First-principles data

| crystal | system | functional | remark | Zn 1s binding energy shift in the initial-state approximation, relative to the Zn mean in the pristine film [eV] | Zn 1s binding energy shift in the initial-state approximation, relative to the same atom without the defect [eV] |
|---|---|---|---|---|---|
| amorphous In-Ga-Zn oxide (In:Ga:Zn = 1:3:6) | Zn atom (bonded to 4 O; 2.97 Å from the defect) at interstitial H (charge -1; as H on metal; nearest metals Zn at 1.6 Å, Zn at 1.7 Å, Zn at 2.7 Å, Zn at 3.0 Å and Zn at 3.0 Å) | r2SCAN meta-GGA | not checked against measurements; a learned potential made the glass; usually not the lowest form at this charge; without the cell's charged background, about 0.2 eV higher per unit of positive charge; with the core hole its sign may differ | 0.37 | -0.13 |
| low-density a-InGaZnO4 model with ρ = 5.53 g·cm⁻³ | Zn atom (neighbours O at 1.89, 1.93, 1.94 and 2.19 Å; nearest metal Ga at 2.77 Å; 2.83 Å from the defect) at an O vacancy (charge +2; the missing O was bonded to 1 In, 2 Ga and 1 Zn; nearest metals Ga at 2.1 Å, Ga at 2.2 Å, In at 2.5 Å, Zn at 2.8 Å and Ga at 3.7 Å) | r2SCAN meta-GGA | not checked against measurements; a learned potential made the glass; without the cell's charged background, about 0.2 eV higher per unit of positive charge; with the core hole its sign may differ | 0.59 | 0.44 |